Simulation summary

Crystal; Symmetry; System; Theory; Remark; Result
SiGe; Cm; -; DFT (PBEsol); -; "d_min(Ge–first shell) 2.374 angstrom; longest Ge–neighbour distance in the first coordination sphere 2.468 angstrom"
GeSi2O6; C2; -1.6% uniaxial deformation along [001]; DFT (PBE); doubtful; "d_min(Ge–first shell) 1.751 angstrom; longest Ge–neighbour distance in the first coordination sphere 1.753 angstrom"
W2MoGe2Si4; Cm; -; DFT (PBEsol); -; "d_min(Ge–first shell) 2.628 angstrom; longest Ge–neighbour distance in the first coordination sphere 2.714 angstrom"
Pb7GeO8; Cm; -; rev-vdW-DF2; -; "d_min(Ge–first shell) 1.891 angstrom; longest Ge–neighbour distance in the first coordination sphere 1.952 angstrom"
CoPt3GeSi3; Pm; -; DFT (PBE); -; "d_min(Ge–first shell) 2.439 angstrom; longest Ge–neighbour distance in the first coordination sphere 2.677 angstrom"
Ge3Si; Cm; -; DFT (PBEsol); -; "d_min(Ge–first shell) 2.404 angstrom; longest Ge–neighbour distance in the first coordination sphere 2.471 angstrom"
Co2Ni2GeSi3; Pm; -; DFT (PBE); -; "d_min(Ge–first shell) 2.352 angstrom; longest Ge–neighbour distance in the first coordination sphere 2.639 angstrom"
SnGeO2; -; sheet, +2.4% uniaxial strain along a shortest lattice vector; DFT (PBE); doubtful; d_min(Ge–first shell) 1.938 angstrom
GeSiO4; P2/c; -; DFT (PBE); -; "d_min(Ge–first shell) 1.881 angstrom; longest Ge–neighbour distance in the first coordination sphere 1.978 angstrom"
SnSiGe2; C2/m; -; DFT (PBE); -; "d_min(Ge–first shell) 2.419 angstrom; longest Ge–neighbour distance in the first coordination sphere 2.687 angstrom"
GeCO4; C2; -; DFT (PBE); -; "d_min(Ge–first shell) 1.753 angstrom; longest Ge–neighbour distance in the first coordination sphere 1.809 angstrom"
Sn2GeSi3N8; Pm; -; DFT (PBEsol); -; "d_min(Ge–first shell) 1.831 angstrom; longest Ge–neighbour distance in the first coordination sphere 1.840 angstrom"
Ge4S3Se5; C2; -; DFT (PBE); -; "d_min(Ge–first shell) 2.262 angstrom; longest Ge–neighbour distance in the first coordination sphere 2.397 angstrom"
magnesium germanium nitride; P3m1; -; DFT (PBE); doubtful; "d_min(Ge–first shell) 1.786 angstrom; longest Ge–neighbour distance in the first coordination sphere 1.786 angstrom"
Mo2Ti2Si3Ge; Pm; -; DFT (PBEsol); -; "d_min(Ge–first shell) 2.594 angstrom; longest Ge–neighbour distance in the first coordination sphere 3.037 angstrom"
Ge3Si5; Cm; -; r2SCAN meta-GGA; -; "d_min(Ge–first shell) 2.384 angstrom; longest Ge–neighbour distance in the first coordination sphere 2.444 angstrom"